Calculated properties

formula; method; remark; DC dielectric constant
a-Hf-Y-Al-Zr-O-N (cation ratio Hf:Y:Al:Zr = 40:23:21:16, N/(N+O) = 0.07); r2SCAN; a learned potential made the glass; 19.2